B4PN3 (Imm2) by evGW@r2SCAN → theoretical band gap 3.02 eV
tetragonal As4 In5 Sb1 (I-4m2), +0.8% uniaxial strain along [001] by PET-OMAD-S+D3(BJ) (machine-learned potential) (remark: without LO-TO splitting) → top optical phonon 225 cm-1
monoclinic Bi3 Cd3 Ga3 S2 Se1 (Cm) by LDA → volume 27.9 Å³/atom
AuInPd2 (P4/mmm) by r2SCAN (remark: doubtful) → mean Fermi velocity 8.425 10⁵ m/s
monoclinic Hf3 S5 Se1 (Cm) by HSE06+D3(BJ) → bulk modulus 45 GPa
chalcopyrite MgSnAs2 (I-42d) by r2SCAN → shear modulus (Hill average) 25.23 GPa, Young's modulus (Hill average) 65.46 GPa, elastic constant C11 75.68 GPa, elastic constant C12 42.24 GPa, elastic constant C13 43.74 GPa, elastic constant C33 74.01 GPa
CsGeTeS2 (P1) by DD-RSH-CAM → theoretical band gap 2.59 eV
MgCdS2 (P-4m2), -1.2% biaxial strain in the (001) plane by PBEsol on HSE06 bands+SOC → electron mobility at 300 K (mean over directions) 249.7 cm²/(V s), electron mobility at 300 K (in the strained plane, on average) 249.5 cm²/(V s), electron mobility at 300 K (normal to the strained plane) 250.1 cm²/(V s), hole mobility at 300 K (mean over directions) 21.40 cm²/(V s), hole mobility at 300 K (in the strained plane, on average) 22.61 cm²/(V s), hole mobility at 300 K (normal to the strained plane) 18.97 cm²/(V s)
trigonal C5 Si3 Ti2 (P3m1) by HSE06 → lowest optical phonon at the zone centre (negative if imaginary) 80.98 cm⁻¹
orthorhombic Al1 In3 N6 Sc2 (Cmmm) by PBEsol → bulk modulus 195 GPa
rhombohedral Ca1 O6 S1 Zn2 (R-3) by LDA → theoretical smallest direct gap 2.769 eV
Cu3Ti-type Cu3Sn by HSE06 → lowest optical phonon at the zone centre (negative if imaginary) 89.10 cm⁻¹